First-principles data

Q: What does HISS give for ZrGe2S5Te (Cm) (remark: doubtful: it includes the strain energy of another functional's geometry)?
A: The alloy formation enthalpy from the P31m parent compounds Ge3S5Te and Zr3S5Te is 35.07 meV atom⁻¹.